hydroxylated α-cristobalite SiO2(101) (single silanols, 4.9 OH/nm²), band of the rock of CH3 bonded to C (the highest in wavenumber of 3 such; one mode per cell) at the reacting site after the step O-SiMe3* + AlMe2(OiPr) → O-AlMe(OiPr)* + SiMe4 (earlier: SiMe3(NMe2) binds at O-H and loses NMe2 as HNMe2), 1.6 nm² surface cell by DFT (PBEsol) (remark: not checked against measurements; the product may have lower forms) => infrared intensity per cell for polarization perpendicular to the surface 0.2 km/mol